According to TASK on r2SCAN geometries, tin-doped GaAs (F-43m) with a dopant concentration of 6.9×10²⁰ atoms/cm³ (3.12% of the arsenic replaced) (periodic dopants in charge state q = 0, undoped lattice parameters from r2SCAN, w/o SOC) (remark: the same calculation in HSE06 missed its lab check; the mass is rough, as the band is strongly mixed) has an optical effective mass of the holes of 0.396 m_e and a unscreened plasma energy of 1.55 eV. At the TASK on r2SCAN geometries level, GaAs (F-43m) with Ca on 6.25% of the Ga sites (1.4×10²¹ cm⁻³) (periodic array of neutral dopants, at the undoped r2SCAN lattice, no spin-orbit coupling) (remark: the same calculation in HSE06 missed its lab check; the mass is rough, as the band is strongly mixed) shows an optical effective mass of the holes of 0.690 m_e and a unscreened plasma energy of 1.66 eV. At the LAK on r2SCAN geometries level, beryllium-doped AlSb (F-43m) with a dopant concentration of 2.7×10²⁰ atoms/cm³ (1.56% of the aluminum replaced) (periodic dopant array, charge state q = 0, cell fixed to the undoped r2SCAN+rVV10 lattice, no SOC) (remark: the same calculation in HSE06 missed its lab check) shows an optical effective mass of the holes of 0.409 m_e and a unscreened plasma energy of 0.950 eV. According to TASK on r2SCAN geometries, beryllium-doped AlP (F-43m) with a dopant concentration of 3.8×10²⁰ atoms/cm³ (1.56% of the aluminum replaced) (periodic dopants in charge state q = 0, undoped lattice parameters from r2SCAN, w/o SOC) (remark: the same calculation in HSE06 missed its lab check) has an optical effective mass of the holes of 0.644 m_e and a unscreened plasma energy of 0.902 eV.